Computed values

SrCaNi(PO$_4$)$_2$ (01$\bar{1}$) surface (space group P$\bar{1}$), 2 O termination above O
functional: r2SCAN+U
empty surface states below conduction bottom: 0.10 eV
tensile surface stress averaged over directions: 1.2 N/m

BaCaMgAsP (space group Cmc21), K on Ba's site
functional: r2SCAN+rVV10 with HSE06 band edges
transition level above valence band (0/-1): 0.02 eV
transition level below conduction band (0/-1): 1.29 eV

KAu(SO$_4$)$_2$ (110) surface (space group C2/c), K termination above 2 O
functional: r2SCAN
surface energy: 0.24 J/m2

NiPd$_5$ (001) surface (space group P4/mmm), Pd termination above Pd, Pd and Ni
functional: r2SCAN
work function: 5.09 eV

AgAl$_3$As$_2$Se$_2$ (001) surface (space group P$\bar{4}$m2), a half layer of Ag termination above Se
functional: r2SCAN
tensile surface stress averaged over directions: -0.6 N/m

monoclinic HfO$_2$, Zr-for-Hf substitution neighboring a Mg-for-Hf substitution
functional: HSE06
net spin moment (charge 0): 0 μB
net spin moment (charge -2): 0 μB

BaRuO4F (space group P-1), (001) surface, ending in 2 O over Ru
functional: r2SCAN
outer atoms move out from slab middle (O): 0.13 Å

As$_2$Se$_3$ (space group P$\bar{1}$), As antisite on the Se site, atomic position 2i: 0.23, 0.38, 0.24
functional: HSE06
transition level above valence band (+1/0): 0.59 eV
transition level below conduction band (+1/0): 1.32 eV
transition level above valence band (0/-1): 0.98 eV
transition level below conduction band (0/-1): 0.93 eV

bixbyite In$_2$O$_3$, Ti-for-In substitution neighboring a Ga-for-In substitution
functional: PBE0
binding energy (positive if they attract) (Ga_In(+1) + Ti_In(+1) → Ga_In–Ti_In(+2)): 0.14 eV
binding energy (positive if they attract) (Ga_In(0) + Ti_In(+1) → Ga_In–Ti_In(+1)): 0.01 eV

monoclinic SnF$_2$ (110) surface, Sn termination above F and SnF$_3$, from the bulk band edges
functional: HSE06
electron affinity: 1.98 eV

monoclinic SiAs (20$\bar{1}$) surface, As termination above 2 As
functional: r2SCAN+rVV10
outer atoms move out from slab middle (As): 0.00 Å

V$_3$CP (space group Cmcm), isolated Cu solute atom
functional: r2SCAN
remark: it replaces P
heat of solution at saturation: 0.04 eV
change of volume: 1.2 Å³ per solute atom

K2TiO3 (space group Cmcm), Al on Ti's site
functional: HSE06
transition level above valence band (+1/0): 1.23 eV
transition level below conduction band (+1/0): 3.96 eV
transition level above valence band (0/-1): 1.52 eV
transition level below conduction band (0/-1): 3.67 eV

Ti$_8$GaC$_4$ (001) surface (space group I4/m), Ti$_8$GaC$_4$ termination above Ti$_8$GaC$_4$
functional: r2SCAN
tensile surface stress averaged over directions: 0.9 N/m

hexagonal BaTiO$_3$ (space group P6$_3$/mmc), Ti vacancy, 4f (1/3, 2/3, z) with z = 0.65
functional: r2SCAN with HSE06 band edges
remark: The perfect crystal gains by a distortion that a defect or a carrier set off in another calculation, so it is probably unstable at 0 K, and these numbers are for the undistorted form
unpaired electrons (charge +2): 0.00
unpaired electrons (charge +1): 1
unpaired electrons (charge 0): 0.00
unpaired electrons (charge -4): 0.00

Y$_5$Sn$_3$ (space group P6$_3$/mcm), neutral Sn vacancy, Sn-rich regime
functional: r2SCAN
formation energy: 3.66 eV

La$_2$ZnAl (100) surface (space group P4/mmm), a half layer of ZnAl termination above 2 La
functional: r2SCAN
tensile surface stress averaged over directions: 0.7 N/m

BaPdGe$_3$ (101) surface (space group I4mm), Ge termination above Pd and, on the other side, Ba termination above Ge and Ge
functional: r2SCAN
mean surface energy: 0.91 J/m²
mean tensile surface stress averaged over directions: 1.3 N/m

MgZr$_5$N$_6$ (space group C2/m), isolated Al solute atom
functional: r2SCAN
remark: it replaces Mg; with a chemical potential of -1.76 eV for the replaced atom
heat of solution from its element: -0.61 eV

IrS4 (space group P21/c)
functional: r2SCAN+rVV10
layer spacing in the crystal: 6.14 Å
shortest contact between layers: 3.52 Å

GeSiSe$_3$ (space group P$\bar{3}$1m)
functional: r2SCAN+rVV10
exfoliation energy: 20.3 meV/Å²
exfoliation energy: 71 meV/atom
exfoliation energy from a better stacking: 21.4 meV/Å²
layer states at Fermi level: 0.48 per eV per atom
layer work function: 5.38 eV

YCoB (space group P4/nmm)
functional: r2SCAN+rVV10
nearest neighbours (Co–B): 2.00 Å
nearest neighbours (Y–B): 2.81 Å

PbUO$_2$(SeO$_3$)$_2$ (space group Pmc2$_1$), Cl-for-O substitution, 4c site (0.35, 0.35, 0.61)
functional: r2SCAN with HSE06 band edges
transition level above valence band (+1/0): 2.54 eV
transition level below conduction band (+1/0): 1.01 eV
transition level above valence band (0/-1): 2.75 eV
transition level below conduction band (0/-1): 0.80 eV

Al$_4$SnSe$_7$ (space group Pc), Al antisite on the Sn site
functional: r2SCAN+rVV10 with HSE06 band edges
zero phonon line (hole capture at charge -1): 2.14 eV
relaxation energy (hole capture at charge -1): 1.03 eV
mean phonon energy (hole capture at charge -1): 23 meV
lower bound on the Huang Rhys factor (hole capture at charge -1): 44.6
classical barrier to nonradiative capture (hole capture at charge -1): 0.30 eV
emission peak if radiative (hole capture at charge -1): 1.11 eV